When orthorhombic NiCaGe2 (Cmcm) is calculated with r²SCAN, the bulk modulus B0 is 85 GPa.
When AgHg2AlTe4 (I-4) is calculated with r²SCAN, the bulk modulus B0 is 43 GPa.